Computed values

crystal	symmetry	system	functional	result
HfZr₄Cu	P4/mmm	-	PET-OMAD-S (machine-learned potential)	V/N 20.3 Å³/atom
CIn₄Cl₆O	R3m	-	rVV10	computed band gap 1.61 eV
AlB2-type ZrB₂	-	-	PBEsol	softest optical mode frequency at q = 0 (negative if unstable) 463.1 1/cm
FrKBr₂	R-3m	on the lattice of FrKCl2	r²SCAN+D3(BJ)	ε(0) 4.4